| formula | symmetry | method | result |
|---|---|---|---|
| C5H9BCl3CuNO3 | Cc | r²SCAN+rVV10 | mean Bader charge (Cl) -0.64 e |
| monoclinic Y₂NiRhO₆ | No. 14 | r²SCAN+U | mean Bader charge (Y) 2.25 e; mean Bader charge (Ni) 1.33 e; mean Bader charge (Rh) 1.54 e; mean Bader charge (O) -1.23 e |
| tetragonal CaNiAlSi₂ | No. 119 | r2SCAN | mean Bader charge (Ca) 1.35 e; mean Bader charge (Ni) -0.50 e; mean Bader charge (Al) 1.94 e; mean Bader charge (Si) -1.39 e |
| Co5Ni7 | Cmmm | r2SCAN | mean Bader charge (Co) 0.13 e; mean Bader charge (Ni) -0.09 e |
| tetragonal V₄S₉Br₄ | No. 129 | r²SCAN+rVV10 | mean Bader charge (V) 1.51 e; mean Bader charge (S) -0.43 e; mean Bader charge (Br) -0.54 e |
| hexagonal Zr₂V₁₂P₇ | No. 174 | r2SCAN | mean Bader charge (Zr) 1.54 e; mean Bader charge (V) 0.78 e; mean Bader charge (P) -1.78 e |
| tetragonal Ca₂PdCu₄Ge₃ | No. 115 | r2SCAN | mean Bader charge (Ca) 1.42 e; mean Bader charge (Pd) -0.56 e; mean Bader charge (Cu) -0.22 e; mean Bader charge (Ge) -0.47 e |
| rhombohedral Na₃(CO₃)F | No. 167 | r2SCAN | mean Bader charge (Na) 0.89 e; mean Bader charge (C) 2.31 e; mean Bader charge (O) -1.36 e; mean Bader charge (F) -0.89 e |
| NaAgGa2O4 | I-4 | r2SCAN | mean Bader charge (Na) 0.88 e; mean Bader charge (Ag) 0.58 e; mean Bader charge (Ga) 1.91 e; mean Bader charge (O) -1.32 e |
| hexagonal Ca₃Sn | No. 176 | r2SCAN | mean Bader charge (Ca) 1.15 e; mean Bader charge (Sn) -2.73 e |
| TaNbSi2As2 | P4mm | r2SCAN | mean Bader charge (Ta) 1.26 e; mean Bader charge (Nb) 1.16 e; mean Bader charge (Si) -0.41 e; mean Bader charge (As) -0.80 e |
| cubic ScZrRhIr | No. 216 | r2SCAN | mean Bader charge (Sc) 1.61 e; mean Bader charge (Zr) 1.69 e; mean Bader charge (Rh) -1.30 e; mean Bader charge (Ir) -1.99 e |